| formula | space group | system | method | remark | result |
|---|---|---|---|---|---|
| RuAl | Pm-3m | randomly placed Zr atoms on Al sites, 6.1 per 100 lattice sites, or 12% of the Al sites, atoms at rest, averaged over directions | LDA + Kubo-Greenwood on PBEsol geometries | - | electrical resistivity in the T → 0 limit 25.4 μΩ-cm; ρ<sub>res</sub>/c (c = defect concentration) 4.1 μΩ cm per % of sites |
| orthorhombic Si<sub>2</sub>Ti | Fddd | randomly distributed In_Si substitutional defects, c = 11.9/100 per lattice site, or 18% relative to Si sites only, static ions, directional average | LDA + Kubo-Greenwood on PBEsol geometries | - | electrical resistivity in the T → 0 limit 56.4 μΩ-cm; ρ<sub>res</sub>/c (c = defect concentration) 4.7 μΩ cm per % of sites |
| hexagonal Ru | P6<sub>3</sub>/mmc | randomly distributed In_Ru substitutional defects, c = 3.1/100 per lattice site, no phonons, direction-averaged | LDA + Kubo-Greenwood on PBEsol geometries | - | electrical resistivity in the T → 0 limit 21.1 μΩ-cm; ρ<sub>res</sub>/c (c = defect concentration) 6.8 μΩ cm per % of sites |
| PtAl2 | Fm-3m | antisite disorder, long-range order parameter 0.74, where 1 is ordered and 0 random, atoms at rest, averaged over directions | LDA + Kubo-Greenwood on PBEsol geometries | not checked against measurements; spin-orbit coupling, which is left out, would probably raise it | electrical resistivity in the T → 0 limit 42.3 μΩ-cm |